pristine (110) facet of rutile-type SnO2, surface Sn atom (bonded to 5 O, and to O of the adsorbate; 1.4 Å below the adsorbate-free surface's top heavy atom; one of 2 alike) beside reacted acetylacetone (enol) (split into C5H7O2 (on Sn) and H (on O)), adsorbed at an areal density of 0.78/nm² by r2SCAN ΔSCF on r2SCAN+rVV10 geometries (remark: its lab check passed, but had no case like this; other products may be lower) → Sn 3d5/2 binding energy shift relative to the substrate peak 0.19 eV, initial-state term of ΔEB(Sn 3d5/2) relative to the substrate line 0.08 eV, final-state component of the Sn 3d5/2 CLS (referenced to the substrate line) 0.11 eV
amorphous In-Zn-O with In:Zn = 1:3, O atom (bonded to 4 Zn; 2.95 Å from the defect) at an O vacancy holding two H (charge +2; as one H on metal and a hydroxyl; the missing O was bonded to 4 Zn; nearest metals Zn at 1.9 Å, Zn at 1.9 Å, Zn at 2.1 Å, Zn at 3.2 Å and Zn at 3.4 Å) by HSE06 on r2SCAN geometries (remark: such values missed their lab check; a learned potential made the glass) → C_Q(¹⁷O) 2.01 MHz
bare Cu(111) surface, surface Cu atom (bonded to H and 9 Cu, and to Si of the adsorbate; 0.1 Å above the adsorbate-free surface's top heavy atom; one of 2 alike) beside intact adsorbed SiH2Me2, adsorbed at an areal density of 1.14/nm² by RPBE ΔSCF on r2SCAN+rVV10 geometries (remark: its lab check passed, but had no case like this) → EB(Cu 2p3/2) (EF = 0, calibrated to one experimental line) 933.33 eV, Cu 2p3/2 binding energy shift relative to the substrate peak 0.52 eV
gas-phase dissociative electron attachment e⁻ + Se(OH)(OtBu) → Se(OtBu)⁻ + OH by ωB97M-V//ωB97X-D3(BJ) (remark: not checked against measurements) → thermochemical threshold Eth(0 K) 1.06 eV
α-cristobalite SiO2(101) with 4.9 single silanols per nm², etch step (*NH)2(*O)SiF + HF(g) + NH3(g) → (*NH)2SiF2 + *OH + NH3(g) (HF breaking the Si-O back bond, with NH3 as the proton's relay; NH in place of two of the site's O neighbours), 1.63 nm² cell by RPBE//r2SCAN+rVV10 (remark: r2SCAN+rVV10 missed its lab check on barriers; a better way to the gas may need less; a higher saddle may lie on the way; a proton is already shared or passed in the adsorbed state; the saddle covers only a later part of the step) → effective activation energy Ea,eff (largest rise from any state to any subsequent state, desorption included) 1.35 eV
adsorbed AlI3 on the Al/Ni-terminated (110) surface of NiAl at a cyclopentadienyl precoverage of 3.7 nm⁻², in-plane cell area 1.64 nm² by r2SCAN+rVV10//rev-vdW-DF2 (remark: the same calculation in rev-vdW-DF2 missed its lab check on clean surfaces; an adsorbed state may be short-lived; it may split as it lands; the clean surface's cell may differ in width; it binds differently on the clean surface) → shift in adsorption energy vs. the clean surface (positive if weaker) 0.69 eV
amorphous phase of In-Ga-Zn-O with 1:3:6 cation stoichiometry, O atom (bonded to 4 Zn; 2.82 Å from the defect) at an O vacancy with one H 3.7 Å away (charge -1; as H on metal; the missing O was bonded to 1 Ga and 3 Zn; the metals nearest to the vacant site are Ga at 1.3 Å, Ga at 1.7 Å, Zn at 2.3 Å, Zn at 3.3 Å and Zn at 3.4 Å) by LAK on r2SCAN geometries (remark: such values missed their lab check; a learned potential made the glass; metals trap two of the electrons, and in HSE06 such forms are almost never as stable as charge +1) → C_Q(¹⁷O) 1.61 MHz
[Co(C5H7NO4)(H2O)3] in water, octahedral, quartet, ligand bound by 1 amine N and 2 carboxyl O; ligand, in any protonation state: L-glutamate by ωB97M-V/SMD//B3LYP-D4 with no outer waters → min. WBI, Co–O(ligand carboxyl) 0.19, largest cobalt–carboxyl oxygen Wiberg bond order 0.20, Co–N(amine) Wiberg bond index 0.21, lowest Wiberg index between cobalt and an aqua ligand 0.13, WBI_max(Co–OH₂) 0.14
the reaction CH3CH(CH3)OH* → CH3CH(CH3)O* + H* on Ru(0001) precovered with 9.8 O per nm², 1.02 nm² cell by harmonic transition-state theory on optB88-vdW//rev-vdW-DF2 (remark: the same calculation in rev-vdW-DF2 missed its lab check on clean surfaces' barriers; any barrier to entering the layer is left out; may be too fast, as any rise to the separated fragments isn't counted) → common logarithm of the reaction probability per surface collision from the gas phase at 300 °C, layer blocking not included -2.9
monoclinic zirconium oxide (P21/c, No. 14), chlorine on the oxygen site, at the O site with 3 Zr neighbors (average distance 2.09 Å), spin moment 0 μB in the +3 charge state and 1 μB in the +2 charge state, with the +2 charge state in a metastable structure by HSE06 (remark: it has rearranged away from the named sites; the same atoms are lower as another defect; one charge is never the lowest (negative U)) → mass-weighted atomic displacement between the relaxed +3 and +2 charge states 5.74 amu^½ Å, largest atom displacement on changing charge state, +3/+2 0.77 Å
clean In0.5Ga0.5As(110), etch step (*AsH)(*Br)2GaBr → the surface without it + GaBr3(g) (GaBr3 leaving; once the site has reacted with 3 HBr), surface area of 1.46 nm² per cell by RPBE//r2SCAN+rVV10 (remark: not checked against measurements; the alloy is an ordered stand-in) → energy change of reaction through to fully separated products 0.44 eV
gaseous SiF(NCO), name: fluoro(isocyanato)silicon by binary-encounter-Bethe (BEB) theory on G0W0 levels//ωB97X-D3(BJ) (remark: not checked against measurements) → total electron-impact ionization cross section at 12 eV 0.198 Å², total electron-impact ionization cross section at 15 eV 0.875 Å², total electron-impact ionization cross section at 20 eV 2.38 Å², total electron-impact ionization cross section at 30 eV 5.05 Å², total electron-impact ionization cross section at 50 eV 7.56 Å², total electron-impact ionization cross section at 70 eV 8.35 Å²